Calculated properties

We ran ωB97M-V/SMD//B3LYP-D4 with no outer waters on [Ru(C6H18N4)(H2O)2]3+ in water (octahedral, doublet, ligand bound by 4 amine N; ligand, in any protonation state: triethylenetetramine) and found that its lowest Wiberg bond order from Ru to the ligand's amine N is 0.41, its highest Wiberg bond order from Ru to the ligand's amine N is 0.50 and its Wiberg bond order from Ru to water is 0.30.